DFT results

## atomic F adsorbed on bare cubic TaN(100), distorted, coverage 0.65 per nm²
r²SCAN+rVV10 results
remark: distant slab atoms move, so it may depend on the cell's size; the thin slab distorts; the surface is metastable, as it has a lower form
E_def,surf: 0.33 eV
interaction energy (E_int) of the distorted fragments, adsorbate and surface: -6.26 eV
non-local van der Waals contribution to the adsorption energy: -0.06 eV
adsorption ΔZPE: 0.06 eV
ω_max of the adsorbate (harmonic): 561 1/cm

## GaEt3 adsorbed on amorphous Al2O3 with 7.2 OH per nm², adsorbed without dissociation, 0.90/nm²
r²SCAN+rVV10 results
remark: one small patch, and a learned potential made the glass; the surface is metastable, as it has a lower form
E_def,surf: 0.19 eV
deformation energy of the adsorbate: 0.32 eV
interaction energy (E_int) of the distorted fragments, adsorbate and surface: -1.97 eV
non-local van der Waals contribution to the adsorption energy: -0.53 eV

## Ru(EtCp)2 adsorbed on bare Ti(0001), adsorbed without dissociation, 0.84/nm²
r²SCAN+rVV10 results
remark: partly dissociated, with a bond stretched by over 18%; may include a change of the slab's magnetic state; the slab's magnetism is unchecked; the slab's magnetism is probably much exaggerated; at best metastable, as a reacted form is lower in r2SCAN+rVV10
E_def,surf: 0.71 eV
deformation energy of the adsorbate: 8.27 eV
interaction energy (E_int) of the distorted fragments, adsorbate and surface: -12.86 eV
non-local van der Waals contribution to the adsorption energy: -1.08 eV

## SiMe3F adsorbed on hydroxylated monoclinic ZrO2(-111), with 4.5 bridging OH per nm², adsorbed without dissociation, 0.75/nm²
r²SCAN+rVV10 results
remark: at best metastable, as a reacted form is lower in r2SCAN+rVV10
E_def,surf: 0.07 eV
deformation energy of the adsorbate: 0.04 eV
interaction energy (E_int) of the distorted fragments, adsorbate and surface: -0.95 eV
non-local van der Waals contribution to the adsorption energy: -0.36 eV

## octafluorocyclobutane adsorbed on Si(110), with one H on each top Si atom, coverage 0.80 per nm², intact
r²SCAN+rVV10 results
E_def,surf: 0.00 eV
deformation energy of the adsorbate: 0.01 eV
interaction energy (E_int) of the distorted fragments, adsorbate and surface: -0.29 eV
non-local van der Waals contribution to the adsorption energy: -0.23 eV

## GeF4 adsorbed on bare Cu(111), coverage 1.14 per nm², intact
r²SCAN+rVV10 results
remark: at best metastable, as a reacted form is lower in r2SCAN+rVV10
E_def,surf: 0.11 eV
deformation energy of the adsorbate: 3.87 eV
interaction energy (E_int) of the distorted fragments, adsorbate and surface: -5.13 eV
non-local van der Waals contribution to the adsorption energy: -0.37 eV
adsorption ΔZPE: -0.03 eV
ω_max of the adsorbate (harmonic): 722 1/cm

## CH2F2 adsorbate on NH2/NH-terminated β-Si3N4(0001) (6.0 NH2 nm⁻², 6.0 NH nm⁻²), adsorbed without dissociation, 0.67/nm²
r²SCAN+rVV10 results
E_def,surf: 0.01 eV
deformation energy of the adsorbate: 0.01 eV
interaction energy (E_int) of the distorted fragments, adsorbate and surface: -0.42 eV
non-local van der Waals contribution to the adsorption energy: -0.17 eV
adsorption ΔZPE: 0.03 eV
ω_max of the adsorbate (harmonic): 3152 1/cm

## CF4-adsorbed hydroxylated m-HfO2 (-111) surface, 2.3 bridging and 2.3 terminal OH groups/nm², adsorbed without dissociation, 0.76/nm²
r²SCAN+rVV10 results
E_def,surf: 0.01 eV
deformation energy of the adsorbate: 0.01 eV
interaction energy (E_int) of the distorted fragments, adsorbate and surface: -0.44 eV
non-local van der Waals contribution to the adsorption energy: -0.23 eV
adsorption ΔZPE: 0.02 eV
ω_max of the adsorbate (harmonic): 1262 1/cm